Calculated properties

- Sr5Ga2 (C2/c), (100)-oriented surface, 9.0 Å film: BEEF-vdW theoretical band gap 0.00 eV
- Ba2OHI, (100) surface slab, about 12 Å thick (on the ordered crystal's own axes): TASK (remark: doubtful) theoretical band gap 4.38 eV